{"compound": "cubic Ti6InGaN2 (titanium indium gallium nitride)", "space_group": "Fm-3m", "method": "vdW-DF3-opt1", "remark": "doubtful: the cell and its end members may not have kept one structure", "energy of mixing from Ti3InN and Ti3GaN in the Pm-3m structure [meV/atom]": 7.636}